Formula; Case; Functional; Remark; Quadrupole coupling C_Q of ¹⁷O [MHz]
InGaZnO4 (amorphous, quench rate = 270 K/ps); O atom (bonded to 2 Ga and 1 Zn at 1.80 to 2.06 Å), pristine, quenched model 7; r²SCAN with semicore states; "such values missed their lab check; a learned potential made the glass"; 5.75